Simulation summary

[r²SCAN+rVV10] Mg₂TeSe (R3m, no. 160): magnetization M = 0.00 Bohr magnetons per atom
[r²SCAN+U] V₅Li₄O₁₀ (P-1, no. 2), neutral oxygen monovacancy (v_{O}), μ_O at the O-rich limit: formation energy = 5.37 eV